First-principles data

At the DFT-PBEsol level, substitutional silver on the aluminum site (AgAl) in AlN (charge -2) (remark: from a small supercell, whose images affect the defect strongly) shows a dNN(Ag–N) of 2.21 angstrom, a bond-stretching force constant k between Ag and its nearest N neighbor of 4.7 eV/Å², an interatomic distance r between Ag and its 2nd–4th closest N atoms of 2.21 angstrom and a radial force constant kr between Ag and each of the 2nd to 4th closest neighbouring N atoms of 5.3 eV/Å². According to PBEsol on HSE06 geometries, the model's 10 O atoms bonded to four Al in the amorphous Al2O3 in a stack of amorphous Al2O3 on amorphous InGaZnO4 (remark: atoms' shifts narrowly missed their lab check; one small model of the interface; the band offset between the layers probably has the wrong sign) has a mean initial-state O 1s binding energy shift relative to the average in the amorphous InGaZnO4 interior of -0.58 eV, a min. initial-state O 1s CLS (vs. a-InGaZnO4 interior average) of -0.97 eV and an O 1s ΔBE_max (initial state, vs. a-InGaZnO4 interior mean) of 0.25 eV. At the optB88-vdW//rev-vdW-DF2 level, the reaction NH3* → NH2* + H* on Ir(111) precovered with 5.8 NH per nm² (1.03 nm² cell) (remark: not checked against measurements) shows a reaction energy for separately adsorbed reactants and products of 0.36 eV. At the CCSD(T)//ωB97X-D3(BJ) level, the gas-phase addition MoOCl3 + BH3 → MoH(BH2O)Cl3 (remark: not checked against measurements; part of the path wasn't followed, so the barrier may be higher; its basis overbinds saddles with such heavy atoms, so the barrier is probably too low) shows a transition-state enthalpy at 298 K (relative to the separated reactants, doublet path, step 2 of 2) of -8.3 kJ/mol. At the r²SCAN-D4//ωB97X-D3(BJ) level, e + CF3COF → F + CF2CFO+ + 2e (dissociative ionization, gas phase) (parent molecule: trifluoroacetyl fluoride) shows a thermochemical threshold Eth(0 K) of 14.43 eV. According to DFT-r2SCAN, a Zn atom (bonded to 4 O; 3.73 Å from the defect) at interstitial H (charge -1; as a hydroxyl; nearest metals Ga at 2.4 Å, Zn at 2.8 Å, In at 2.9 Å, Ga at 3.0 Å and Ga at 3.2 Å) in reduced-density amorphous InGaZnO4 (ρ = 5.24 g cm⁻³) (remark: such values missed their lab check; a learned potential made the glass; it may ionize in a larger cell; metals trap two of the electrons, and in HSE06 such forms are almost never as stable as charge +1; includes a lasting rearrangement of the glass) has a QCC C_Q for Zn-67 of 21.2 MHz and an asymmetry parameter of the nuclear quadrupole interaction of 0.73. According to PW6B95-D3(BJ)//ωB97X-D3(BJ), gaseous Mo(CH3O)(OH)Cl2 (remark: the singlet is spin-contaminated, so the true gap may be twice this) has an E(singlet) − E(triplet) of 32.5 kJ mol⁻¹. According to DD-PBE0 on HSE06 geometries, a carbon–silicon divacancy (VC–VSi) in 3C-SiC (3C polytype, charge 0, spin 1, about C3v symmetry, nucleus: Si with 4 C at 1.88 to 1.89 Å, 4.67 Å from the atom with the most spin, mean of 6 alike) has an atomic spin population (Voronoi partitioning) of 0.005 electrons. At the r²SCAN+rVV10 level, the etch step (*O)3SiF + PF3(g) → (*O)2SiF2 + *OPF2 (PF3 breaking the Si-O back bond) on (101) surface of α-cristobalite SiO2 with a single-silanol density of 4.9 nm⁻² (1.63 nm² cell) (remark: charges from the smooth valence density) shows a Σq_Bader (gas-derived atoms, TS) of -0.11 e and a Σq_Bader (gas-derived atoms, products adsorbed) of -0.09 e. According to PBE0-D3(BJ)//ωB97X-D3(BJ), gaseous Zn(NiPr2) (name: (diisopropylamido)zinc) (remark: not checked against measurements) has an IE_v of 7.06 eV, a vertical EA of 0.95 eV, an AEA of 1.23 eV and an E(neutral) − E(anion) at the anion's equilibrium geometry of 1.58 eV. According to r²SCAN+rVV10 with HSE06 band edges, copper at an interstitial site (Cu_i) in 2H-MoS2 (P63/mmc, hexagonal) (in the growth that favours it most, with chemical potentials relative to the elements of 0 eV for Cu) (remark: a lower state may be missing; not checked against measurements) has a formation energy at the VBM for charge state +1 of 0.13 eV, a formation energy at the VBM for charge state -1 of 3.22 eV and a defect formation energy at mid-gap of 0.87 eV. At the rev-vdW-DF2 level, MoO(C2H5)Cl2 adsorbed on Mo(110) shows a nearest-neighbour distance from adsorbate Mo to surface Mo of 2.45 angstrom, a nearest-neighbour C_ads–Mo_surf distance of 2.69 angstrom, a nearest-neighbour Cl_ads–Mo_surf distance of 2.60 angstrom, a nearest-neighbour O_ads–Mo_surf distance of 2.09 angstrom, a longest intra-adsorbate Mo-C bond length of 2.58 angstrom and a C–C bond distance in the adsorbate of 1.53 angstrom. At the PBEsol on HSE06 geometries level, an O vacancy (charge 0; 0.3 Å into the amorphous HfO2 from the interface; nearest its centre are Si at 1.4 Å, Hf at 2.0 Å and O at 2.5 Å) in a stack of all-amorphous HfO2-on-SiO2 stack (remark: atoms' shifts narrowly missed their lab check; one small model of the interface) shows a change in initial-state O 1s binding energy caused by the defect at one atom 2.8 Å from its centre of 0.03 eV, a change in initial-state O 1s binding energy caused by the defect at one atom 2.9 Å from its centre of -0.01 eV, a change in initial-state O 1s binding energy caused by the defect at one atom 3.1 Å from its centre of -0.03 eV, a change in initial-state O 1s binding energy caused by the defect at one atom 3.2 Å from its centre of -0.01 eV, a change in initial-state Si 2p binding energy caused by the defect at one atom 3.2 Å from its centre of -0.18 eV and a change in initial-state Hf 4f binding energy caused by the defect at one atom 3.3 Å from its centre of -0.10 eV. At the DFT-HSE06 level, Pca2₁ ZrO2 with 6.25% Ba on cation sites, compensated by vacancies on 3.12% of O sites (stress-free, one quasi-random Zr30Ba2O62 cell) (remark: not checked against measurements) shows a lattice parameter a of 5.314 angstrom, a lattice constant b of 5.062 angstrom and a lattice parameter c of 5.146 angstrom. At the PBEsol on HSE06 geometries level, ruthenium at an interstitial site (Ru_i) in monoclinic HfO2 (charge -1, spin 1/2, about C1 symmetry, nucleus: O with 3 Hf at 2.06 to 2.14 Å, 2.83 Å from the atom with the most spin) (remark: this charge is never the stable one) shows an isotropic hyperfine interaction with the oxygen-17 nucleus of -12.4 MHz, an axial component of the ¹⁷O hyperfine tensor, (A∥ − A_iso)/2 of -3.59 MHz, an e²qQ/h for ¹⁷O of 0.89 MHz and an atomic spin population (Voronoi partitioning) of 0.033 electrons. According to scalar-relativistic r²SCAN, a single gas-phase pair of neutral Sc and I atoms (lowest electronic state found, spin-unrestricted) has a ⟨S^2⟩ at 2 Å separation of 0.00, a ⟨S^2⟩ at 2.2 Å separation of 2.01 and a ⟨S^2⟩ at 2.4 Å separation of 2.01.